DFT results

With CHGNet 0.3.0 (machine-learned potential), we obtain for Al<sub>2</sub>MoO<sub>6</sub> in #136 an atomic volume of 10.0 A^3/atom.